First-principles data

- C at the (11-24)[1-100] symmetric tilt grain boundary in hcp Ru, one solute atom per 0.65 nm²: DFT-PBEsol (remark: the same calculation in r2SCAN missed its lab check) segregation energy from an interstitial site in bulk Ru (negative if bound) (most stable site) -1.47 eV